Calculated properties

- GaAl$_{5}$Sb$_{6}$ (Pmm2): r²SCAN cell volume per atom 29.4 Å^3/atom